{"formula": "CsSn2F5", "sg": "I4/mmm", "case": "on the lattice of CsPb2F5", "xc": "DFT (r2SCAN)", "lowest optical phonon at the zone centre (negative if imaginary) [cm⁻¹]": -224.6, "mean electronic relative permittivity": 3.376, "long-wavelength refractive index (mean over directions)": 1.837, "birefringence (extraordinary less ordinary index)": -0.145}
{"formula": "ScTiSnN", "sg": "P-6m2", "xc": "SevenNet-0 (machine-learned potential)", "elastic constant C44 [GPa]": 40.53, "Poisson's ratio (Hill average)": 0.362, "longitudinal speed of sound in a polycrystal [km/s]": 5.838, "transverse speed of sound in a polycrystal [km/s]": 2.718, "elastic Debye temperature [K]": 361.9}
{"formula": "Zr2PdNiCu2In2", "sg": "P-4m2", "xc": "DFT (LDA)", "density of states within about 0.2 eV of the Fermi level [states/eV per atom]": 0.429}
{"formula": "AgInSn2", "sg": "P4/mmm", "xc": "WC", "remark": "without LO-TO splitting", "highest zone-center phonon [cm-1]": 118}
{"formula": "InGaZnO4", "sg": "R3m", "case": "at a pressure of 8 GPa", "xc": "MACE-MPA-0 (machine-learned potential)", "volume [Å³/atom]": 12}
{"formula": "Sc3NiCu2", "sg": "P4/mmm", "case": "constrained to the Sc3NiZn2 lattice", "xc": "DFT (LDA)", "calculated band gap [eV]": 0.0}
{"formula": "MgHg2ZnTe4", "sg": "Pmm2", "xc": "MACE-MPA-0 (machine-learned potential)", "lowest optical phonon at the zone centre (negative if imaginary) [cm⁻¹]": 27.47}
{"formula": "AuLiCuPSe4", "sg": "I-4", "case": "+1.5% [001] uniaxial strain", "xc": "hybrid DFT (HSE06)", "mean transverse strain [%]": -0.530}
{"formula": "AlBP2", "sg": "P-4m2", "case": "(001) in-plane biaxial strain of +1%, no out-of-plane cell relaxation", "xc": "DFT (r2SCAN)", "mean distance to the nearest neighbour [Å]": 2.135, "shortest distance from B to its first shell of neighbours [Å]": 2.073, "longest distance from B to its first shell of neighbours [Å]": 2.073}
{"formula": "SnTiS2Se2", "sg": "P3m1", "case": "at a pressure of 4 GPa", "xc": "rMS-RPBEl", "remark": "doubtful: the gap is so narrow that the bands may be crossed or inverted", "calculated band gap [eV]": 0.1}
{"formula": "MgSc2In", "sg": "Pmmm", "xc": "hybrid DFT (HSE06)", "remark": "without LO-TO splitting", "highest zone-center phonon [cm-1]": 254}
{"formula": "TaPt", "sg": "Pmma", "case": "+2% [001] uniaxial strain", "xc": "OFR2", "density of states within about 0.2 eV of the Fermi level [states/eV per atom]": 0.835, "mean Fermi velocity [10⁵ m/s]": 3.844, "energy relative to the unstrained cell [meV/atom]": 6.402, "uniaxial stress, positive in tension [GPa]": 6.402}
{"formula": "Mg2Pb2SnS5", "sg": "R3m", "case": "at a pressure of 2 GPa", "xc": "r2SCAN+SOC", "volume [Å³/atom]": 22}
{"formula": "RbZnSb", "sg": "P-6m2", "xc": "GW (G₀W₀@HSE06)", "calculated smallest direct gap [eV]": 1.428}
{"formula": "Tl3IBr2", "sg": "Immm", "xc": "SevenNet-l3i5 (machine-learned potential)", "bulk modulus [GPa]": 19}
{"formula": "Ta2ZnAl", "sg": "Amm2", "case": "+3% biaxial strain in the (001) plane", "xc": "DFT-PBEsol", "volume [Å³/atom]": 17}
{"formula": "Ta2Mo3N5", "sg": "P-6m2", "xc": "DFT-PBEsol", "lowest optical phonon at the zone centre (negative if imaginary) [cm⁻¹]": 71.81, "resistivity from phonons at 300 K (in the basal plane) [μΩ cm]": 36.86, "resistivity from phonons at 300 K (along c) [μΩ cm]": 38.69, "electron-phonon coupling constant λ": 0.929, "electrons' mean free path at 300 K [nm]": 3.126}
{"formula": "Ge4SiC3", "sg": "P3m1", "xc": "DFT-PBEsol", "remark": "without LO-TO splitting", "highest zone-center phonon [cm-1]": 998}
{"formula": "In2Al3AsBi4", "sg": "R3m", "xc": "HISS", "calculated band gap [eV]": 0.0}
{"formula": "KHCl2", "sg": "I4/mcm", "xc": "hybrid DFT (HSE06)", "calculated band gap [eV]": 6.9}
{"formula": "AcLaTl2Se2S2", "sg": "P2/m", "xc": "optB86b-vdW", "remark": "doubtful: it includes the strain energy of another functional's geometry", "energy of mixing from AcLaTl2Se4 and AcLaTl2S4 in the P2/m structure [meV/atom]": 4.342}
{"formula": "GaAl3As3Bi", "sg": "Pmm2", "xc": "DFT-PBEsol", "electron effective mass [m_e]": 0.05}
{"formula": "Fe3CoB2", "sg": "Fmm2", "xc": "DFT-PBEsol", "volume [Å³/atom]": 9}
{"formula": "rhombohedral KIO3", "experimental value": "KIO3 (P1): optical gap 4.02 eV (single crystal, 298 K, optical absorption edge)", "xc": "hybrid DFT (HSE06)", "calculated smallest direct gap [eV]": 3.921}